DFT results

crystal & symmetry & system & theory & specific surface energy [J/m2] \\
\hline
CaFeCoC$_{2}$(100) slab & No. 119 & t$_{film}$ = 5.1 Å & DFT (PBEsol) & 2.32 \\